Simulation summary

formula; system; theory; remark; offset ΔQ of the potential energy curve minima for charge states +1 and 0 [amu^½ Å]; ΔR_max between charge states +1 and 0 [Å]
cassiterite (SnO₂); substitutional Ca impurity at the Sn site, spin-polarized, total moment 3 μB at charge state +1 and 2 μB at charge state 0; HSE; the spin is unsure; 2.99; 0.16